Relaxed structures from a DFT study of pyridine adsorbed on bare tetragonal SrTiO3(001), TiO2-ended

They can include metastable forms and reference structures, such as a clean host or a free molecule. Learned potentials proposed many of the starting structures, and made any amorphous part.

A slab (C5H5NO64Sr16Ti24), relaxed in r2SCAN+rVV10 with the first 40 atoms held:
115
Lattice="11.0046 0 0 0 11.0046 0 0 0 29" pbc="T T F"
O 1.368 1.44 5.019
O 4.113 1.425 5.011
O 6.871 1.44 5.019
O 9.615 1.425 5.011
O 1.376 4.192 5.007
O 4.133 4.176 5
O 6.878 4.192 5.007
O 9.636 4.176 5
O 1.368 6.943 5.019
O 4.113 6.928 5.011
O 6.871 6.943 5.019
O 9.615 6.928 5.011
O 1.376 9.694 5.007
O 4.133 9.679 5
O 6.878 9.694 5.007
O 9.636 9.679 5
Ti 2.747 2.672 5.094
Ti 8.249 2.672 5.094
Ti 5.495 5.42 5.092
Ti 10.997 5.42 5.092
Ti 2.747 8.175 5.094
Ti 8.249 8.175 5.094
Ti 5.495 10.922 5.092
Ti 10.997 10.922 5.092
Sr -0.001 2.709 6.84
Sr 5.502 2.709 6.84
Sr 2.739 5.46 6.839
Sr 8.241 5.46 6.839
Sr -0.001 8.211 6.84
Sr 5.502 8.211 6.84
Sr 2.739 10.963 6.839
Sr 8.241 10.963 6.839
O 5.492 0.015 6.94
O 10.994 0.015 6.94
O 2.755 2.787 6.94
O 8.258 2.787 6.94
O 5.492 5.518 6.94
O 10.994 5.518 6.94
O 2.755 8.29 6.94
O 8.258 8.29 6.94
O 1.501 1.286 8.883
O 6.995 1.281 8.888
O 4.248 1.532 8.898
O 9.758 1.523 8.895
Ti 2.745 2.668 8.893
Ti 8.248 2.672 8.937
O 1.253 4.04 8.904
O 6.75 4.042 8.899
O 4.001 4.285 8.911
O 9.509 4.287 8.906
Ti 5.476 5.423 8.89
Ti 10.98 5.423 8.89
O 1.499 6.791 8.877
O 7 6.791 8.886
O 4.249 7.036 8.893
O 9.75 7.038 8.894
Ti 2.742 8.178 8.889
Ti 8.248 8.172 8.892
O 1.254 9.539 8.889
O 6.753 9.538 8.896
O 4.003 9.786 8.908
O 9.503 9.783 8.913
Ti 5.484 10.927 8.889
Ti 10.973 10.929 8.889
O 8.264 2.76 10.841
O 0.019 5.545 10.847
O 0.031 11.001 10.847
O 5.512 0.004 10.853
O 2.758 2.752 10.853
Sr 2.715 5.479 10.939
O 5.513 5.532 10.853
Sr 5.477 8.233 10.939
Sr 10.977 8.237 10.944
O 2.753 8.256 10.851
O 8.252 8.259 10.86
Sr 2.717 10.981 10.938
Sr 5.489 2.729 10.952
Sr 10.956 2.73 10.959
Sr 8.222 5.461 10.954
Sr 8.223 10.998 10.959
O 9.675 1.343 12.75
Ti 2.675 2.74 12.692
Ti 5.413 5.506 12.691
Ti 10.934 5.496 12.687
Ti 2.669 8.245 12.694
Ti 8.181 8.241 12.699
Ti 5.416 10.984 12.691
Ti 10.934 10.996 12.687
O 1.417 1.386 12.797
O 4.166 1.361 12.794
O 6.913 1.381 12.773
Ti 8.148 2.744 12.794
O 1.432 4.134 12.784
O 4.186 4.122 12.78
O 6.928 4.136 12.78
O 9.693 4.139 12.752
O 1.42 6.889 12.796
O 4.165 6.87 12.794
O 6.92 6.885 12.815
O 9.667 6.871 12.813
O 1.44 9.634 12.793
O 4.186 9.615 12.78
O 6.939 9.642 12.819
O 9.69 9.619 12.799
H 8.318 0.649 14.988
N 8.354 2.702 14.988
H 8.405 4.75 15.106
C 8.404 1.526 15.622
C 8.453 3.835 15.688
C 8.56 1.441 16.996
C 8.612 3.834 17.064
H 8.598 0.472 17.475
H 8.691 4.771 17.599
C 8.668 2.616 17.728
H 8.793 2.583 18.804

A slab (C5H5NO64Sr16Ti24), relaxed in r2SCAN+rVV10 with the first 40 atoms held:
115
Lattice="11.0046 0 0 0 11.0046 0 0 0 29" pbc="T T F"
O 1.368 1.44 5.019
O 4.113 1.425 5.011
O 6.871 1.44 5.019
O 9.615 1.425 5.011
O 1.376 4.192 5.007
O 4.133 4.176 5
O 6.878 4.192 5.007
O 9.636 4.176 5
O 1.368 6.943 5.019
O 4.113 6.928 5.011
O 6.871 6.943 5.019
O 9.615 6.928 5.011
O 1.376 9.694 5.007
O 4.133 9.679 5
O 6.878 9.694 5.007
O 9.636 9.679 5
Ti 2.747 2.672 5.094
Ti 8.249 2.672 5.094
Ti 5.495 5.42 5.092
Ti 10.997 5.42 5.092
Ti 2.747 8.175 5.094
Ti 8.249 8.175 5.094
Ti 5.495 10.922 5.092
Ti 10.997 10.922 5.092
Sr -0.001 2.709 6.84
Sr 5.502 2.709 6.84
Sr 2.739 5.46 6.839
Sr 8.241 5.46 6.839
Sr -0.001 8.211 6.84
Sr 5.502 8.211 6.84
Sr 2.739 10.963 6.839
Sr 8.241 10.963 6.839
O 5.492 0.015 6.94
O 10.994 0.015 6.94
O 2.755 2.787 6.94
O 8.258 2.787 6.94
O 5.492 5.518 6.94
O 10.994 5.518 6.94
O 2.755 8.29 6.94
O 8.258 8.29 6.94
O 1.492 1.281 8.886
O 7.005 1.288 8.881
O 4.256 1.523 8.891
O 9.751 1.535 8.897
Ti 2.746 2.671 8.936
Ti 8.248 2.67 8.892
O 1.247 4.043 8.902
O 6.757 4.04 8.901
O 4.008 4.287 8.909
O 9.501 4.285 8.91
Ti 5.479 5.422 8.89
Ti 10.977 5.423 8.889
O 1.495 6.79 8.885
O 7.001 6.792 8.874
O 4.247 7.036 8.893
O 9.75 7.036 8.891
Ti 2.745 8.17 8.893
Ti 8.245 8.178 8.889
O 1.25 9.54 8.898
O 6.757 9.541 8.89
O 4.004 9.783 8.918
O 9.505 9.787 8.911
Ti 5.472 10.931 8.89
Ti 10.986 10.929 8.889
O 5.54 0.013 10.848
O 2.765 2.751 10.84
O 5.534 5.54 10.845
O 0.003 0.017 10.854
O 8.258 2.752 10.861
Sr 8.217 5.479 10.943
O 11.003 5.528 10.852
Sr 5.474 8.238 10.938
Sr 10.977 8.235 10.936
O 2.746 8.255 10.853
O 8.253 8.255 10.851
Sr 8.22 10.983 10.942
Sr 5.456 2.731 10.954
Sr 10.992 2.731 10.956
Sr 2.718 5.458 10.955
Sr 2.719 10.999 10.96
Ti 8.178 2.741 12.7
O 4.199 4.135 12.742
Ti 5.428 5.502 12.685
Ti 10.919 5.509 12.69
Ti 2.675 8.241 12.692
Ti 8.171 8.244 12.694
Ti 5.429 10.992 12.687
Ti 10.92 10.983 12.692
O 1.406 1.387 12.781
O 4.18 1.354 12.76
O 6.919 1.39 12.824
O 9.672 1.365 12.815
Ti 2.65 2.74 12.794
O 1.419 4.129 12.767
O 6.934 4.134 12.808
O 9.689 4.122 12.802
O 1.414 6.885 12.799
O 4.164 6.873 12.789
O 6.921 6.891 12.799
O 9.665 6.872 12.793
O 1.43 9.638 12.794
O 4.185 9.62 12.771
O 6.939 9.636 12.791
O 9.684 9.618 12.779
H 4.9 2.752 14.894
N 2.849 2.769 14.988
H 0.807 2.788 15.202
C 4.052 2.769 15.572
C 1.747 2.789 15.744
C 4.194 2.792 16.95
C 1.807 2.812 17.128
H 5.183 2.792 17.389
H 0.893 2.828 17.706
C 3.053 2.813 17.74
H 3.133 2.831 18.821

A slab (C5H5NO64Sr16Ti24), relaxed in r2SCAN+rVV10 with the first 40 atoms held:
115
Lattice="11.0046 0 0 0 11.0046 0 0 0 29" pbc="T T F"
O 1.368 1.44 5.019
O 4.113 1.425 5.011
O 6.871 1.44 5.019
O 9.615 1.425 5.011
O 1.376 4.192 5.007
O 4.133 4.176 5
O 6.878 4.192 5.007
O 9.636 4.176 5
O 1.368 6.943 5.019
O 4.113 6.928 5.011
O 6.871 6.943 5.019
O 9.615 6.928 5.011
O 1.376 9.694 5.007
O 4.133 9.679 5
O 6.878 9.694 5.007
O 9.636 9.679 5
Ti 2.747 2.672 5.094
Ti 8.249 2.672 5.094
Ti 5.495 5.42 5.092
Ti 10.997 5.42 5.092
Ti 2.747 8.175 5.094
Ti 8.249 8.175 5.094
Ti 5.495 10.922 5.092
Ti 10.997 10.922 5.092
Sr -0.001 2.709 6.84
Sr 5.502 2.709 6.84
Sr 2.739 5.46 6.839
Sr 8.241 5.46 6.839
Sr -0.001 8.211 6.84
Sr 5.502 8.211 6.84
Sr 2.739 10.963 6.839
Sr 8.241 10.963 6.839
O 5.492 0.015 6.94
O 10.994 0.015 6.94
O 2.755 2.787 6.94
O 8.258 2.787 6.94
O 5.492 5.518 6.94
O 10.994 5.518 6.94
O 2.755 8.29 6.94
O 8.258 8.29 6.94
O 1.493 1.281 8.889
O 7.004 1.286 8.883
O 4.256 1.523 8.896
O 9.751 1.532 8.898
Ti 2.746 2.672 8.937
Ti 8.248 2.669 8.893
O 1.247 4.043 8.898
O 6.756 4.04 8.903
O 4.007 4.288 8.905
O 9.503 4.285 8.911
Ti 5.478 5.423 8.89
Ti 10.979 5.423 8.889
O 1.498 6.791 8.887
O 7.002 6.791 8.877
O 4.247 7.038 8.894
O 9.752 7.036 8.893
Ti 2.746 8.172 8.892
Ti 8.245 8.178 8.889
O 1.251 9.538 8.895
O 6.757 9.539 8.888
O 4.001 9.783 8.912
O 9.505 9.786 8.908
Ti 5.472 10.929 8.89
Ti 10.986 10.928 8.889
O 2.763 2.763 10.84
O 5.521 5.542 10.847
O 5.535 11 10.846
O 0.01 0.002 10.853
O 8.26 2.752 10.853
O 0.011 5.531 10.853
Sr 8.218 5.479 10.939
Sr 5.475 8.237 10.944
Sr 10.98 8.234 10.938
O 2.75 8.261 10.86
O 8.255 8.256 10.851
Sr 8.221 10.981 10.939
Sr 5.455 2.731 10.959
Sr 10.992 2.729 10.952
Sr 2.72 5.462 10.954
Sr 2.721 10.999 10.958
O 4.173 1.343 12.745
Ti 8.178 2.741 12.692
Ti 5.432 5.497 12.688
Ti 10.916 5.506 12.691
Ti 2.679 8.243 12.699
Ti 8.172 8.245 12.694
Ti 5.433 10.996 12.687
Ti 10.919 10.984 12.691
O 1.411 1.382 12.769
O 6.92 1.385 12.797
O 9.67 1.36 12.794
Ti 2.647 2.746 12.794
O 1.427 4.137 12.782
O 4.191 4.138 12.756
O 6.935 4.134 12.785
O 9.689 4.121 12.781
O 1.418 6.886 12.813
O 4.165 6.871 12.811
O 6.923 6.889 12.796
O 9.668 6.869 12.793
O 1.438 9.642 12.822
O 4.189 9.619 12.8
O 6.943 9.633 12.793
O 9.689 9.614 12.78
H 2.802 0.624 14.955
N 2.851 2.677 14.987
H 2.914 4.723 15.137
C 2.893 1.49 15.603
C 2.956 3.799 15.705
C 3.046 1.384 16.975
C 3.111 3.775 17.081
H 3.076 0.407 17.439
H 3.195 4.703 17.63
C 3.159 2.546 17.727
H 3.282 2.496 18.802

A slab (C5H5NO64Sr16Ti24), relaxed in r2SCAN+rVV10 with the first 40 atoms held:
115
Lattice="11.0046 0 0 0 11.0046 0 0 0 29" pbc="T T F"
O 1.368 1.44 5.019
O 4.113 1.425 5.011
O 6.871 1.44 5.019
O 9.615 1.425 5.011
O 1.376 4.192 5.007
O 4.133 4.176 5
O 6.878 4.192 5.007
O 9.636 4.176 5
O 1.368 6.943 5.019
O 4.113 6.928 5.011
O 6.871 6.943 5.019
O 9.615 6.928 5.011
O 1.376 9.694 5.007
O 4.133 9.679 5
O 6.878 9.694 5.007
O 9.636 9.679 5
Ti 2.747 2.672 5.094
Ti 8.249 2.672 5.094
Ti 5.495 5.42 5.092
Ti 10.997 5.42 5.092
Ti 2.747 8.175 5.094
Ti 8.249 8.175 5.094
Ti 5.495 10.922 5.092
Ti 10.997 10.922 5.092
Sr -0.001 2.709 6.84
Sr 5.502 2.709 6.84
Sr 2.739 5.46 6.839
Sr 8.241 5.46 6.839
Sr -0.001 8.211 6.84
Sr 5.502 8.211 6.84
Sr 2.739 10.963 6.839
Sr 8.241 10.963 6.839
O 5.492 0.015 6.94
O 10.994 0.015 6.94
O 2.755 2.787 6.94
O 8.258 2.787 6.94
O 5.492 5.518 6.94
O 10.994 5.518 6.94
O 2.755 8.29 6.94
O 8.258 8.29 6.94
O 1.503 1.29 8.881
O 6.999 1.29 8.887
O 4.251 1.534 8.891
O 9.747 1.536 8.893
Ti 2.747 2.669 8.89
Ti 8.247 2.671 8.89
O 1.249 4.04 8.903
O 6.754 4.042 8.899
O 4.003 4.286 8.904
O 9.503 4.287 8.908
Ti 5.474 5.43 8.889
Ti 10.98 5.422 8.892
O 1.498 6.784 8.881
O 7 6.792 8.881
O 4.251 7.034 8.883
O 9.751 7.033 8.895
Ti 2.737 8.174 8.889
Ti 8.254 8.176 8.889
O 1.259 9.532 8.901
O 6.753 9.543 8.902
O 4.004 9.785 8.917
O 9.499 9.779 8.913
Ti 5.476 10.925 8.893
Ti 10.98 10.928 8.936
O 0.018 0.021 10.84
O 2.767 2.771 10.846
O 2.766 8.227 10.848
O 5.518 0.025 10.853
Sr 5.476 2.732 10.939
O 8.257 2.766 10.852
O 0.006 5.526 10.86
Sr 2.716 5.478 10.945
O 5.512 5.528 10.851
Sr 8.22 5.481 10.939
Sr 5.473 8.234 10.937
O 8.252 8.242 10.854
Sr 10.981 2.713 10.955
Sr 10.979 8.25 10.957
Sr 2.695 10.979 10.958
Sr 8.233 10.982 10.953
Ti 2.681 2.741 12.687
Ti 8.166 2.754 12.691
Ti 5.421 5.497 12.693
Ti 10.931 5.495 12.698
Ti 2.679 8.24 12.689
Ti 8.165 8.232 12.693
Ti 5.426 10.997 12.691
O 1.424 1.403 12.761
O 4.167 1.367 12.795
O 6.92 1.39 12.795
O 9.663 1.369 12.778
O 1.433 4.135 12.803
O 4.19 4.122 12.779
O 6.934 4.138 12.786
O 9.69 4.116 12.806
O 1.417 6.883 12.818
O 4.171 6.866 12.8
O 6.918 6.884 12.798
O 9.671 6.873 12.82
O 1.436 9.612 12.752
O 4.184 9.623 12.775
O 6.934 9.633 12.79
O 9.68 9.618 12.763
Ti 10.899 10.997 12.792
H 0.091 8.935 15.032
N 0.081 10.988 14.987
H 0.085 2.034 15.061
C 0.145 9.827 15.648
C 0.142 1.134 15.664
C 0.271 1.165 17.043
C 0.274 9.776 17.026
H 0.323 8.819 17.527
H 0.318 2.116 17.558
C 0.339 10.968 17.735
H 0.441 10.961 18.813

A slab (C5H5NO64Sr16Ti24), relaxed in r2SCAN+rVV10 with the first 40 atoms held:
115
Lattice="11.0046 0 0 0 11.0046 0 0 0 29" pbc="T T F"
O 1.368 1.44 5.019
O 4.113 1.425 5.011
O 6.871 1.44 5.019
O 9.615 1.425 5.011
O 1.376 4.192 5.007
O 4.133 4.176 5
O 6.878 4.192 5.007
O 9.636 4.176 5
O 1.368 6.943 5.019
O 4.113 6.928 5.011
O 6.871 6.943 5.019
O 9.615 6.928 5.011
O 1.376 9.694 5.007
O 4.133 9.679 5
O 6.878 9.694 5.007
O 9.636 9.679 5
Ti 2.747 2.672 5.094
Ti 8.249 2.672 5.094
Ti 5.495 5.42 5.092
Ti 10.997 5.42 5.092
Ti 2.747 8.175 5.094
Ti 8.249 8.175 5.094
Ti 5.495 10.922 5.092
Ti 10.997 10.922 5.092
Sr -0.001 2.709 6.84
Sr 5.502 2.709 6.84
Sr 2.739 5.46 6.839
Sr 8.241 5.46 6.839
Sr -0.001 8.211 6.84
Sr 5.502 8.211 6.84
Sr 2.739 10.963 6.839
Sr 8.241 10.963 6.839
O 5.492 0.015 6.94
O 10.994 0.015 6.94
O 2.755 2.787 6.94
O 8.258 2.787 6.94
O 5.492 5.518 6.94
O 10.994 5.518 6.94
O 2.755 8.29 6.94
O 8.258 8.29 6.94
O 1.498 1.29 8.884
O 7 1.282 8.885
O 4.249 1.532 8.898
O 9.753 1.534 8.886
Ti 2.752 2.675 8.889
Ti 8.24 2.673 8.89
O 1.25 4.041 8.901
O 6.761 4.029 8.895
O 3.996 4.278 8.908
O 9.506 4.284 8.916
Ti 5.478 5.424 8.936
Ti 10.978 5.423 8.893
O 1.497 6.793 8.889
O 7.005 6.793 8.887
O 4.245 7.038 8.896
O 9.754 7.037 8.891
Ti 2.746 8.174 8.889
Ti 8.251 8.172 8.89
O 1.251 9.545 8.897
O 6.751 9.542 8.899
O 4 9.79 8.905
O 9.505 9.791 8.901
Ti 5.478 10.923 8.892
Ti 10.977 10.932 8.889
O 8.264 2.735 10.85
O 5.52 5.509 10.841
O 8.276 8.284 10.843
O 0.009 0.025 10.851
O 5.508 0.015 10.86
O 2.753 2.748 10.855
Sr 10.975 2.733 10.937
O 0.016 5.527 10.853
Sr 10.979 8.236 10.938
O 2.754 8.277 10.85
Sr 2.719 10.985 10.938
Sr 8.219 10.982 10.945
Sr 5.478 2.746 10.959
Sr 2.731 5.48 10.953
Sr 8.198 5.476 10.96
Sr 5.48 8.213 10.953
Ti 2.663 2.731 12.694
Ti 8.182 2.738 12.691
Ti 10.929 5.495 12.691
O 6.928 6.909 12.741
Ti 8.185 8.245 12.685
Ti 2.666 8.256 12.689
Ti 5.43 10.995 12.699
Ti 10.924 10.998 12.693
O 1.415 1.385 12.797
O 4.167 1.367 12.811
O 6.918 1.382 12.812
O 9.672 1.367 12.798
O 1.433 4.134 12.791
O 4.18 4.115 12.781
O 6.938 4.114 12.769
O 9.687 4.122 12.777
Ti 5.398 5.488 12.793
O 1.418 6.895 12.793
O 4.159 6.871 12.762
O 9.669 6.871 12.794
O 1.434 9.644 12.785
O 4.191 9.615 12.816
O 6.937 9.638 12.809
O 9.695 9.627 12.782
H 5.527 7.654 14.915
N 5.593 5.603 14.986
H 5.676 3.561 15.175
C 5.622 6.801 15.579
C 5.707 4.496 15.725
C 5.77 6.935 16.95
C 5.857 4.547 17.102
H 5.791 7.921 17.395
H 5.947 3.63 17.668
C 5.891 5.788 17.723
H 6.01 5.86 18.798
